Simulation summary

compound	space group	case	method	remark	rough proportion of the projected density of states (PDOS) at the Fermi energy due to iron [%]	rough proportion of the projected density of states (PDOS) at the Fermi energy due to silicon [%]
FeSi2	P4/mmm	randomly placed Si atoms on Fe sites, 6.2 per 100 lattice sites, or 19% of the Fe sites, begun with parallel moments	DFT (PBEsol)	a cell changed shape, which a film might not allow	85	15